Calculated properties

Task: estimate the DFT-PBEsol result for Hf4Ni7PdSn4 (P-43m).
Answer: longitudinal wave speed cL in a polycrystal 4.546 km s⁻¹, vt (polycrystal) 2.124 km s⁻¹ and ΘD (elastic) 287.2 K

Task: estimate the DFT-PBEsol result for Ta2Ti3NbMo10 (Amm2).
Answer: longitudinal wave speed cL in a polycrystal 5.701 km s⁻¹, vt (polycrystal) 2.793 km s⁻¹ and ΘD (elastic) 373.2 K